Computed values

Within r²SCAN+rVV10, a parallel bilayer of Bi2Se3 on InSe with its upper layer shifted 5/12 of the cell's long diagonal from AbbA AbCaB stacking (sites lettered from the bottom, anions in capitals, strained to a common lattice, AbbA BcAbC is at 1/3) (remark: not checked against measurements) is found to have an energy relative to AbbA BcAbC stacking of 11.81 meV per unit cell, a vertical distance between the nearest atomic planes of adjacent layers of 3.096 Å and an electrostatic potential offset between vacuum plateaus (top minus bottom) of -6.2 mV.